First-principles data

Calculations on Ti3Co3Si2Ge in P-6 with SCAN (remark: doubtful: it includes the strain energy of another functional's geometry) yield a ΔHf of -0.72 eV/atom.
With PET-OMAD-S (machine-learned potential), we obtain for ordered PdSi0.5Ge0.5 in P21 (remark: doubtful: it relaxed to a cell whose proportions differ from the given one's by over 8%) a ΔHf of -0.46 eV/atom.